Calculated properties

Crystal; System; Method; Remark; Work function of the surface without the monolayer [eV]
unmodified aluminum (111); ordered monolayer of the carboxylic acid C5H10O2 (R-COOH → RCOO* + ½ H2, R = butyl), molecules packed at 4.15 per nm², 2 to a cell; rev-vdW-DF2; not checked against measurements; 4.23